First-principles data

DFT (PBE) predicts that Zr₃HfO₄S₂Te₂ (space group P1, No. 1) (remark: doubtful: it includes the strain energy of another functional's geometry) has a ΔH_f of -2.20 eV/atom.
r2SCAN+D3(BJ) gives BiSbSeTe₂ (space group Pm, No. 6) (remark: doubtful: it includes the strain energy of another functional's geometry) a ΔH_f of -0.24 eV/atom.